Computed values

GeSi3 in P-4m2, holes; PBEsol on HSE06 bands with spin–orbit coupling; 300 K effective mass for conductivity in the a direction: 0.36 m0; conductivity effective mass m*σ along c (T = 300 K): 0.39 m0
chalcopyrite ZnSiAs2 in I-42d, holes; PBEsol on HSE06 bands with spin–orbit coupling; 300 K effective mass for conductivity in the a direction: 0.44 m0; conductivity effective mass m*σ along c (T = 300 K): 0.30 m0
beta-gallium(II) sulfide, holes; PBEsol on HSE06 bands; 300 K effective mass for conductivity in the a direction: 2.5 m0; conductivity effective mass m*σ along c (T = 300 K): 0.22 m0
3R-WS2 in R3m, holes; PBEsol on HSE06 bands (remark: The mobility isn't shown to be converged with the carriers' mesh of wavevectors); 300 K effective mass for conductivity in the a direction: 0.61 m0; conductivity effective mass m*σ along c (T = 300 K): 0.71 m0
ordered Mg₀.₅Zn₀.₅O in Pmc2₁, orthorhombic, electrons in the conduction band; PBEsol on HSE06 bands; conductivity effective mass at 300 K: 0.33 m0; all-valley density-of-states mass m_DOS at 300 K: 0.32 m0; effective DOS at 300 K: 0.45 ×10¹⁹ per cm³; calculated Seebeck coefficient S at 300 K and 1 × 10¹⁸ cm⁻³: -310 μV K⁻¹; optical permittivity ε_opt: 3.20; static relative permittivity: 7.1
rutile germanium dioxide in P4₂/mnm, tetragonal, holes; PBEsol on HSE06 bands; 300 K effective mass for conductivity in the a direction: 1.2 m0; conductivity effective mass m*σ along c (T = 300 K): 1.8 m0
ordered AlSb₀.₅As₀.₅ in P4̄m2, tetragonal, electrons in the conduction band; PBEsol on HSE06 bands; 300 K effective mass for conductivity in the a direction: 0.21 m0; conductivity effective mass m*σ along c (T = 300 K): 0.25 m0
ordered Hf₀.₂₅Zr₀.₇₅O₂ in I4̄2m, tetragonal, holes; PBEsol on HSE06 bands with spin–orbit coupling (remark: At their thermal speed the carriers would travel less than 0.5 nm between collisions, so transport in bands, which the calculation assumes, doesn't hold); 300 K effective mass for conductivity in the a direction: 2.7 m0; conductivity effective mass m*σ along c (T = 300 K): 1.3 m0
hexagonal mercuric oxide, holes; PBEsol on HSE06 bands with spin–orbit coupling; 300 K effective mass for conductivity in the a direction: 2.0 m0; conductivity effective mass m*σ along c (T = 300 K): 1.4 m0
ordered GeTe₀.₈₇₅Se₀.₁₂₅ in R3m, rhombohedral, electrons in the conduction band; PBEsol on HSE06 bands with spin–orbit coupling (remark: Along at least one direction, the mobility isn't converged); 300 K effective mass for conductivity in the a direction: 0.46 m0; conductivity effective mass m*σ along c (T = 300 K): 0.11 m0
2H-CuAlO2 in P63/mmc, electrons; PBEsol on HSE06 bands; 300 K effective mass for conductivity in the a direction: 1.2 m0; conductivity effective mass m*σ along c (T = 300 K): 0.39 m0
chalcopyrite magnesium silicon arsenide in I4̄2d, tetragonal, holes; PBEsol on HSE06 bands with spin–orbit coupling; 300 K effective mass for conductivity in the a direction: 0.54 m0; conductivity effective mass m*σ along c (T = 300 K): 0.25 m0